First-principles data

At the MACE-MPA-0 (machine-learned potential) level, the (001) surface plane of lanthanum vanadium oxide LaVO4 (space group I41/a, no. 88) (5.9 Å thin film) shows an E_surf of 0.66 J m-2.
According to GGA-PBEsol, the (0001) surface of Fr3As (space group P63/mmc) (5.7 Å film) has an E_surf of 0.15 J m-2.
According to HSE, the intermetallic La5AuSn2(100) surface (space group Pbam, no. 55) (12.1 Å thin film) (remark: doubtful: it includes the strain energy of another functional's geometry) has an E_surf of 0.81 J m-2.
According to r²SCAN, the (100) surface of YFePdSi2 (space group I-4m2) (5.9 Å film) (remark: doubtful: it includes the strain energy of another functional's geometry) has an E_surf of 1.79 J m-2.
At the HSE level, the (11-20) surface of AgSnBi (space group R-3m) (9.0 Å film) (remark: doubtful: it includes the strain energy of another functional's geometry) shows an E_surf of 0.53 J m-2.
According to r²SCAN, the (001) surface plane of barium manganese oxide Ba2MnO4 (space group I4/mmm, no. 139) (13.1 Å thin film) (remark: not the ground state) has an E_surf of 0.36 J m-2.
According to GGA-PBEsol, the intermetallic CoPdNi3(010) surface (space group Cm, no. 8) (5.1 Å thin film) has an E_surf of 2.45 J m-2.
At the GGA-PBEsol level, the intermetallic Ti3W4(0001) surface (space group R-3m, no. 166) (12.7 Å thin film) shows an E_surf of 3.36 J m-2.
At the HSE level, the intermetallic AuCu2(110) surface (space group I4/mmm, no. 139) (6.5 Å thin film) (remark: doubtful: it includes the strain energy of another functional's geometry) shows an E_surf of 1.06 J m-2.
According to HSE, the intermetallic Ag8Al(001) surface (space group I4/mmm, no. 139) (4.1 Å thin film) (remark: doubtful: it includes the strain energy of another functional's geometry) has an E_surf of 0.91 J m-2.
At the PET-MAD-S 1.6 (machine-learned potential) level, the (001) surface plane of magnesium copper phosphide MgCuP (space group P4/nmm, no. 129) (6.1 Å thin film) shows an E_surf of 0.90 J m-2.
At the PET-MAD-S 1.6 (machine-learned potential) level, the (001) surface of Pd6AuIn5 (space group Immm) (6.8 Å film) shows an E_surf of 0.98 J m-2.
According to PBEsol+D3(BJ), the (100) surface plane of rubidium sodium selenide RbNaSe (space group P4/nmm, no. 129) (9.6 Å thin film) (remark: doubtful: it includes the strain energy of another functional's geometry) has an E_surf of 0.51 J m-2.
According to SevenNet-0 (machine-learned potential), the (11-20) surface plane of rubidium potassium hydride Rb4KH5 (space group R-3m, no. 166) (6.2 Å thin film) has an E_surf of 0.30 J m-2.
At the GGA-PBEsol level, the AuSbTe(110) surface (space group C2/c, no. 15) (8.4 Å thin film) shows an E_surf of 0.28 J m-2.
At the N12 level, the Ag2SiSe3(010) surface (space group P21/c, no. 14) (6.9 Å thin film) (remark: doubtful: it includes the strain energy of another functional's geometry) shows an E_surf of 0.15 J m-2.